First-principles data

r2SCAN gives CsPbRhF6 (space group Imma) a mean Bader basin volume (Cs) of 36.6 Å³, a mean Bader basin volume (Pb) of 21.4 Å³, a mean Bader basin volume (Rh) of 12.3 Å³ and a mean Bader basin volume (F) of 15.3 Å³.

HSE06 gives Ca2LaPaSe6 (space group R3) a calculated band gap of 2.86 eV.

r²SCAN+rVV10 gives La2NF2 (space group P-3m1) a bulk modulus of 111 GPa.

HSE06 predicts that CeCm4O10 (space group I4/mmm) has a calculated gap of one spin of 3.95 eV.